Computed values

NbMoSeTe3 (space group #156), Ta-on-Nb substitution, 1 in 4 by r2SCAN+rVV10 → spin polarization near the Fermi level -17.09 %, maximum local spin moment 0.599 μ_B
FePt2Ni (space group #119), (100) surface plane, 3.7 Å film by HISS (remark: doubtful) → spin polarization near the Fermi level -19.32 %
Ti4CrCN4 (space group #12), neutral vacant Ti site (next to 1 C and 5 N), 30-atom cell by PBEsol (remark: not the ground state) → spin polarization near the Fermi level -11.68 %, net spin magnetisation per cell 5.434 μ_B, maximum local spin moment 1.836 μ_B
Ce2Br5 (space group #11), (001) surface plane, 13.4 Å film by PBEsol (remark: doubtful: differences from other cells or methods may come from unequal k-meshes, smearings or other settings) → spin polarization near the Fermi level 98.95 %
Zr2MnRh (space group #123), (110) surface plane, 6.8 Å film by HSE06 → spin polarization near the Fermi level -35.17 %, maximum local spin moment 3.762 μ_B
RhNi3 (space group #221), (111) surface plane, 8.2 Å film by HSEsol → spin polarization near the Fermi level -34.18 %, maximum local spin moment 1.180 μ_B
MnPt2Zn8 (space group #71), (001) surface plane, 10.5 Å film by HISS (remark: not the ground state; doubtful) → spin polarization near the Fermi level -17.56 %
YMnPdSi2 (space group I-4m2), (100) surface, 4.0 Å film by PBEsol (remark: doubtful) → spin polarization near the Fermi level -24.44 %
Co3Cu (space group #166), (11-20) surface plane, 3.7 Å film by PBEsol (remark: doubtful) → spin polarization near the Fermi level -73.26 %
Fe5Co3PdNi (space group #99), (110) surface plane, 7.6 Å film by vdW-DF (remark: doubtful) → spin polarization near the Fermi level -58.75 %
YVGe (space group #129), (001) surface plane, 7.6 Å film by r2SCAN → spin polarization near the Fermi level 10.18 %
MnFeBr4 (space group R-3m), Cl substituting for Br (next to 3 Mn), 1 in 16 by r2SCAN+rVV10 → spin polarization near the Fermi level -99.94 %, net spin magnetisation per cell 36 μ_B, maximum local spin moment 4.595 μ_B
L21 NbCo2Al by PBEsol (remark: doubtful: the average over energy may be far from the value at the Fermi level itself, and can even change the other way) → spin polarization near the Fermi level 18.11 %
fcc Cu, substitutional Cr dopant, 1 in 27 by HSE06 (remark: doubtful) → spin polarization near the Fermi level -11.08 %
EuCuGa3 (space group I4mm), (100) surface, 4.2 Å film by PBEsol (remark: not the ground state) → spin polarization near the Fermi level 35.27 %, maximum local spin moment 6.805 μ_B
LaIrCoO6 (space group #149) by r2SCAN+rVV10 → spin polarization near the Fermi level -17.55 %, maximum local spin moment 1.140 μ_B